| Formula | Symmetry | Case | Method | Length of lattice vector a [Å] | Average distance from the dopant site to its 8 nearest neighbors [Å] | per-atom volume change ΔV/V0 [%] |
|---|---|---|---|---|---|---|
| TiNiCuZn intermetallic | F4̄3m, #216 | Mn dopant on a Ti site, 1 out of 8 | DFT (PBEsol) | 5.836 | 2.495 | -0.683 |